Compound  Space group  Case  Functional  Result  experiment
AuInO  Cmme, No. 67  -  revPBE  cell volume per atom 22.3 Å³ per atom  -
ordered Ta₀.₅Nb₀.₅Bi  Cm, No. 8  -  PET-OMAD-S (machine-learned potential)  cell volume per atom 22.4 Å³ per atom  -
CrSr₂N₃  P1̄, No. 2  external pressure of 12 GPa  DFT-PBEsol  electron effective mass 1.05 m_e  -
PtIrGe₂  Pmn2₁, No. 31  external pressure of 9 GPa  DFT (LDA)  computed electronic band gap 0.00 eV  -
beta-Si3N4  P63/m  +1% uniaxial strain along [0001]  DFT-HSE06  computed electronic band gap 5.55 eV  unstrained Si3N4 (amorphous): band gap 4.8 eV (photoelectron spectroscopy)
ZnHgCdSe₃  Imm2, No. 44  under uniaxial strain of -2.25% in the [100] direction  DFT-PBE  ΔE vs. the undeformed cell 2.249 meV/atom; tension-positive uniaxial stress -1.069 GPa  -
BiSbTe₃  -  two-dimensional (2D) nanosheet  PBE+D3(BJ)  electron effective mass 0.10 m_e  -
MoWS₂Te₂  P6̄m2, No. 187  -  PET-OMAD-S+D3(BJ) (machine-learned potential)  Voigt–Reuss–Hill shear modulus 48.97 GPa; E_Hill 121.4 GPa; elastic constant C11 193.5 GPa; elastic constant C12 49.99 GPa; elastic constant C13 32.10 GPa; elastic constant C33 111.9 GPa  -